Calculated properties

When palladium silicide [No. 194] is calculated with PBE, the lattice constant a is 4.191 Å, the lattice constant c is 5.691 Å, the density is 9.242 g/cm³ and the mean distance to the nearest neighbour is 2.549 Å. Experimentally, Pd2Si (hexagonal, large cell, P-62m) has a density of 9.46 g/cm³.

When Cs₃Cl₂Br [No. 71] (-2.4% uniaxial strain along [100]) is calculated with HSE06, the computed band gap is 5.79 eV.

We ran LDA on 4H-BaRuO3 [P63/mmc] (remark: doubtful) and found that its density of states within about 0.4 eV of the Fermi level is 0.601 states/eV per atom.

We ran PBEsol on Cs₂PdI₆ [No. 225] (+2% uniaxial strain along [110]) and found that its energy relative to the unstrained cell is 0.445 meV/atom and its uniaxial stress, positive in tension is 0.221 GPa.